Calculated properties

Ca6MnN5 [P63/mcm], (10-12) surface, ending in Ca over N, from the bulk band edges by r²SCAN => ionization potential 2.39 eV
Ti3Ge [I-4], dilute B solute on Ge's site by r²SCAN => dissolution energy at saturation 1.00 eV, ΔV -10.3 Å³ per solute atom